| formula | space group | method | result |
|---|---|---|---|
| BaAuBi<sub>2</sub> | Cmcm | r2SCAN+rVV10 | reflectivity at 450 nm 42 %; reflectivity at 550 nm 44 %; reflectivity at 633 nm 45 %; reflectivity at 650 nm 46 % |
| Ni2CuZn9 | P-1 | r²SCAN | mean interband ε″ (800–2500 nm) 38 |
| C<sub>20</sub>H<sub>14</sub>N<sub>2</sub>O | P-1 | r2SCAN+rVV10 | volume per atom 9.8 Å³/atom |
| Ca<sub>2</sub>RhPdP<sub>2</sub> | Pmc2<sub>1</sub> | r²SCAN | number of electrons in occupied 4d states per Rh atom 8.5; occupied Rh 4d band centre relative to E<sub>F</sub> -2.70 eV; number of electrons in occupied 4d states per Pd atom 9.4; occupied Pd 4d band centre relative to E<sub>F</sub> -3.31 eV; number of electrons in occupied 3p states per P atom 4.1; occupied P 3p band centre relative to E<sub>F</sub> -3.20 eV |